DFT results

When a free-standing (-101) film of 8 cation layers cut from monoclinic (P21/c) ZrO2 (with 3 NH3 taken up on each face per 35 Å² cell) is calculated with r2SCAN+rVV10 (remark: the same calculation in HSE06 missed its lab check; sensitive to the arrangement of H; the k-mesh can miss a band edge), the bulk-referenced ionization potential (average of the two surfaces) is 4.35 eV.
We ran r2SCAN+rVV10 on a free-standing (101) slab of monoclinic (P21/c) HfO2 with 8 cation layers (H2O uptake: 3 per 41 Å² per face) (remark: the same calculation in HSE06 missed its lab check; sensitive to the arrangement of H; the k-mesh can miss a band edge) and found that its bulk-referenced ionization potential (average of the two surfaces) is 6.08 eV.